Calculated properties

- PbTl2GeTe2 (No. 160): PBE+D3(BJ) atomic volume 35 Å^3/atom
- perovskite rubidium trifluoromanganate (No. 221), Cr_Mn, 1/8 substitution: PBEsol (remark: doubtful) substitution energy E_sub 0.5 eV
- NbTaAl6 (No. 65): PBEsol a-axis length 5.412 Å, b-axis lattice constant 8.536 Å, unit cell dimension c 5.412 Å
- Al2SeS (P63mc), sheet, 1 layer: PET-OMAD-S+D3(BJ) (machine-learned potential) cleaving energy 0.4 J/m^2
- RuIr5 (C2/m): PET-MAD-S 1.6 (machine-learned potential) E_form 0.0 eV per atom
- SnGe (No. 186): PBE+D3 E_form 0.1 eV per atom
- BaCaGa4P4 (P-3m1), (11-20) surface, 5.9 Å film: optB88-vdW density of electronic states g(E) within roughly 0.2 eV on either side of the Fermi level 0.401 states/eV per atom
- MgZn4SeTe4 (Imm2): PBEsol m_e* 0.10 m0
- V2CAs (P63/mmc), (11-20) surface, 7.7 Å film: PBEsol γ_surf 2.6 J/m^2
- Nb3Ag (No. 10), neutral V_Nb (site 1 of 2), Nb-rich environment, 32 atoms per supercell: PBEsol E_f 2.3 eV
- CdZn5O6 (No. 146), neutral V_Zn (site 1 of 3), 24-atom supercell, referenced to the pure elements: PBE (remark: doubtful: it includes the strain energy of another functional's geometry) E_f 5.3 eV
- buetschliite (K2CaC2O6), Al_C, 25% Al doping: HSE06 total magnetization of the cell 1 μ_B, maximum spin magnetic moment on a single atom 0.302 μ_B
- Mo5As4 (No. 87), (110) facet, 6.8 Å slab: PBEsol density of electronic states g(E) within roughly 0.2 eV on either side of the Fermi level 0.887 states/eV per atom
- Fe3CoPdNi (No. 8): PET-OMat-S (machine-learned potential) (remark: without LO-TO splitting) highest Γ-point phonon frequency 263 1/cm
- R8 Si (R-3), (10-11) surface, 19.8 Å film, hydrogen-capped: LDA (remark: doubtful: it includes the strain energy of another functional's geometry) E_surf with the bulk solid and H2 molecules as reference states -0.042 J/m^2
- TiTa3Al2C2 (P3m1), neutral Al-on-Ta antisite (site 1 of 3), 32-atom cell, from the pure elements: TPSS (remark: doubtful: it includes the strain energy of another functional's geometry) E_f 1.9 eV
- Ga3Al2InSb6 (No. 8): PBEsol (remark: doubtful: the cells may differ in a second way, such as a distortion that only some of them made, so their differences needn't come from the stated change) atomic volume 23 Å^3/atom
- MgCd4Se5 (No. 160): PBE+D3(BJ) m_e* 0.08 m0
- cubic SrTiO3 (Pm-3m), neutral Sr-on-Ti antisite, 35-atom cell: LDA (remark: doubtful: the moment doesn't fit the electron count, so bands are partly filled on this k-mesh) total magnetization of the cell 1.859 μ_B, maximum spin magnetic moment on a single atom 0.101 μ_B
- SiS2 (silicon(IV) sulfide) (No. 137), freestanding sheet, number of layers: 4: r²SCAN+D3(BJ) mean nearest-neighbour distance 2.145 Å, distance between the outermost atomic planes 19.30 Å, average interlayer spacing 5.540 Å
- W6Mo (No. 12): PBEsol atomic volume 16 Å^3/atom
- Y5In3O12 (P1): PBEsol B_0 154 GPa
- TaCu (No. 166), (11-20) facet, 7.0 Å slab: MACE-MPA-0 (machine-learned potential) γ_surf 1.9 J/m^2
- C14 ScRu2: r²SCAN density of electronic states g(E) within roughly 0.4 eV on either side of the Fermi level 0.988 states/eV per atom
- HfSnSi2O8 (I-4m2): MACE-MPA-0 (machine-learned potential) atomic volume 11 Å^3/atom
- monoclinic hafnium(IV) oxide, (010) facet, 5.2 Å slab: PBE (remark: doubtful: it includes the strain energy of another functional's geometry) γ_surf 2.5 J/m^2
- AlAs (aluminium arsenide) (No. 44), Zn_Al, -1.5% (110) epitaxial strain, dopant fraction 1/16: PBEsol calculated largest spacing between adjacent energy levels near the Fermi level 1.089 eV, calculated E_LUMO − E_HOMO 0.000 eV [experiment: undoped AlAs (zincblende, F-43m): band gap = 2.15 eV (298 K)]
- α-NaFeO2-type sodium indate, neutral V_Na, biaxially strained by +2.4% in the (0001) plane (ordered-cell indices), supercell of 28 atoms: PBE total magnetization of the cell 1 μ_B, maximum spin magnetic moment on a single atom 0.107 μ_B
- MoCr2Si6 (C222), (001) surface, 6.4 Å film: LDA (remark: doubtful) work function 4.6 eV
- SnGe4Si (No. 156): PBEsol minimum optical phonon frequency ω_min at the Γ point (imaginary modes negative) 44.79 1/cm
- spinel ZnGa2O4 (Fd-3m), neutral O vacancy, 28-atom cell: PBE average outward breathing displacement of the defect's nearest neighbours -0.091 Å, maximum atomic displacement in the host lattice 0.341 Å
- VN (vanadium(III) nitride) (No. 186), (11-20) facet, 8.9 Å slab: BLYP work function 3.5 eV [experiment: VN (Fm-3m): work function = 2.75 eV (thermionic emission)]